DFT results

Crystal, Symmetry, Case, Functional, Result
Re3N, P-6m2, +1% biaxial strain in the (11-20) plane, PET-OMAD-S (machine-learned potential), energy difference ΔE with respect to the unstrained lattice 5.367 meV per atom; ⟨σ_∥⟩ (tension positive) 7.122 GPa
AsIn₄PSb₂, "I4̄, tetragonal", under biaxial strain of +1.5% in the (001) plane, PBE+D3(BJ), energy difference ΔE with respect to the unstrained lattice 2.745 meV per atom; ⟨σ_∥⟩ (tension positive) 0.919 GPa
perovskite cesium cadmium fluoride, -, uniaxial strain ε = +2% along [110], r²SCAN, energy difference ΔE with respect to the unstrained lattice 1.301 meV per atom; uniaxial normal stress (compression negative) 1.339 GPa
CrS₈Sn₂W, -, "two-dimensional structure, under an in-plane biaxial strain of +4.5%", PET-OMat-S (machine-learned potential), energy difference ΔE with respect to the unstrained lattice 16.30 meV per atom; average in-plane stress (tensile positive) 2.065 N/m